First-principles data

Q: What does DFT-r2SCAN give for LiAlB14 [No. 74]?
A: The 11 component of the elastic stiffness tensor in Voigt notation is 547 GPa, the 12 component of the elastic stiffness tensor in Voigt notation is 44.9 GPa, the 13 component of the elastic stiffness tensor in Voigt notation is 92.3 GPa, the 22 component of the elastic stiffness tensor in Voigt notation is 458 GPa, the 23 component of the elastic stiffness tensor in Voigt notation is 37.0 GPa and the 33 component of the elastic stiffness tensor in Voigt notation is 461 GPa.

Task: estimate the DFT-r2SCAN result for Y2CrGaC [P4/mmm].
Answer: ω_p 2.59 eV, v_F,rms 3.36 ×10⁵ m/s, λ × ρ_0 27.4 ×10⁻¹⁶ Ω m², minimum plasma energy ħω_p 2.09 eV, max. plasma freq. 3.38 eV and electrical resistivity times electron mean free path (ρ·λ) for transport along the best axis 17.1 ×10⁻¹⁶ Ω m²

Q: What does r²SCAN+rVV10 give for C16H12Ag2N8 [No. 2]?
A: The d_NN(C–H) is 1.09 Å, the d_NN(C–N) is 1.16 Å, the d_NN(C–C) is 1.39 Å and the d_NN(Ag–N) is 2.21 Å.

Task: estimate the r²SCAN+rVV10 shifted to the HSE06 gap result for CsRbNaBP2 [No. 12].
Answer: RI at 589 nm (along b) 2.08, refractive index n for 589 nm light polarised at 9° to the c axis 2.57 and principal refractive index at 589 nm (axis close to the bc-plane normal) 2.64

Task: estimate the r²SCAN+rVV10 result for BaLa2S4 [No. 63].
Answer: m*_h,∥c 0.82 m_e, hole effective mass along [100] 6.3 m_e and hole effective mass along b 9.0 m_e

Task: estimate the DFT-r2SCAN result for ScNi2Cu [No. 139].
Answer: average Bader volume per Sc atom 9.6 Å³, average Bader volume per Ni atom 14.2 Å³ and average Bader volume per Cu atom 13.4 Å³

Task: estimate the DFT-r2SCAN result for MnSc3Se6 [No. 146].
Answer: Fermi-level DOS projected onto Mn 3d orbitals (per eV per Mn atom) 0.75, Fermi-level DOS projected onto Sc 3d orbitals (per eV per Sc atom) 0.16 and Fermi-level DOS projected onto Se 4p orbitals (per eV per Se atom) 0.43

Task: estimate the DFT-r2SCAN result for YbRu2Ge2 [No. 139].
Answer: bulk modulus −V(∂P/∂V) 129 GPa

Q: What does r²SCAN+U give for BiVO3F [No. 14]?
A: The d_NN(V–O) is 1.66 Å, the d_NN(V–F) is 1.99 Å and the d_NN(Bi–O) is 2.14 Å.

Task: estimate the DFT-r2SCAN result for Sr3Sm2PuN6 [No. 12].
Answer: valence-band hole effective mass at an angle of 11° to the reciprocal axis a* 1.1 m_e, hole effective mass along b 1.5 m_e and effective mass of holes at 11° to the c-axis 1.9 m_e

Task: estimate the DFT-r2SCAN result for NbAg2Au8 [No. 12].
Answer: real part ε_1 of the complex permittivity for 633 nm light 0.04 and imaginary part of the relative permittivity at 633 nm 36

Q: What does DFT-r2SCAN give for AgSiF6 [No. 2]?
A: The electron effective mass at 5° from the c axis is 8.2 m_e and the m_e* (15° from a*) is 25 m_e.

Task: estimate the r²SCAN+rVV10 result for La4SiBiSe2 [No. 10].
Answer: interband imaginary permittivity ε″ at 3 eV 8.4 and interband imaginary permittivity ε″ at 5 eV 8.1

Task: estimate the r²SCAN+U+rVV10 result for FeC2O4·2H2O [C2/c].
Answer: per-atom electron population of the occupied Fe(3d) states 6.2, iron 3d band centre (filled states only, valence band top at zero) -3.09 eV, per-atom electron population of the occupied H(1s) states 0.4, hydrogen 1s band centre (filled states only, valence band top at zero) -8.80 eV, per-atom electron population of the occupied C(2p) states 1.5 and carbon 2p band centre (filled states only, valence band top at zero) -7.00 eV

Task: estimate the DFT-HSE06 result for BaAl2(P2O7)2 [P-1].
Answer: calculated energy gap 7.48 eV

Q: What does DFT-HSE06 give for BaAg2HfSe4 [I222]?
A: The calculated energy gap is 1.46 eV.

Q: What does DFT-r2SCAN give for CaCu2Si2 [No. 129]?
A: The reflectance (λ = 450 nm) is 38 %, the reflectance (λ = 550 nm) is 50 %, the reflectance (λ = 633 nm) is 56 % and the reflectance (λ = 650 nm) is 59 %.

Q: What does r²SCAN+U+rVV10 give for C22H34CoN2O20Zn [No. 2]?
A: The average Bader charge of N is -1.14 e, the average Bader charge of H is 0.40 e, the average Bader charge of Zn is 1.45 e, the average Bader charge of Co is 1.43 e, the average Bader charge of C is 0.51 e and the average Bader charge of O is -1.27 e.

Q: What does DFT-r2SCAN give for LiAcCd2O4 [No. 63]?
A: The electron effective mass m_n* (density of states) is 0.28 m_e, the effective conduction band density of states (300 K) is 3.6e+18 cm⁻³, the energy separation to the next conduction band is 1.78 eV, the m_h* is 1.8 m_e, the hole DOS effective mass is 3.1 m_e and the effective density of states for holes at T = 300 K is 1.4e+20 cm⁻³.

Q: What does r²SCAN+rVV10 give for Rb2Ag2BaI6 [C2/m]?
A: The electric field gradient V_zz at Rb is -0.92 ×10²¹ V/m², the EFG asymmetry parameter η at the Rb site is 0.15, the magnitude of e²qQ/h at the Rb site is 2.98 MHz, the highest-frequency Rb NQR line is 1.49 MHz, the electric field gradient V_zz at Ag is 12.2 ×10²¹ V/m² and the EFG asymmetry parameter η at the Ag site is 0.37.

Task: estimate the DFT-r2SCAN result for PaPuN2Se [I4mm].
Answer: μ_Pa 0.12 μ_B, μ_Pu 4.22 μ_B, μ_N -0.06 μ_B and μ_Se -0.04 μ_B

Task: estimate the DFT-r2SCAN result for RbZn4P3 [No. 123].
Answer: magnitude of e²qQ/h at the Zn site 16.7 MHz and highest-frequency Zn NQR line 4.77 MHz

Task: estimate the r²SCAN+rVV10 result for Sr3LaP3 [No. 198].
Answer: bulk modulus 48 GPa

Task: estimate the DFT-r2SCAN result for Sc3ZnC2 [P63/mmc] (remark: metallic, and in good metals electrons carry most of the heat).
Answer: bulk modulus divided by modulus of rigidity 4.81, speed of longitudinal sound waves 5.15 km s⁻¹, v_t 2.08 km s⁻¹, average elastic wave velocity v_m 2.35 km s⁻¹, Θ_D 279 K and κ_min 0.82 W m-1 K-1